Simulation summary

a search for other structures (r²SCAN, from learned potentials' guesses) predicts that Ho2ScRu2Si3 (Cmcm) has an energy of the lowest competing structure found in a search relative to this crystal of 57 meV per atom. a search for other structures (r²SCAN, from learned potentials' guesses) predicts that TiMoN₂ (P6₃/mmc) has an energy of the lowest competing structure found in a search relative to this crystal of -123 meV per atom. a search for other structures (r²SCAN, from learned potentials' guesses) predicts that W2B3 (P-3m1) has an energy of the lowest competing structure found in a search relative to this crystal of -51 meV per atom.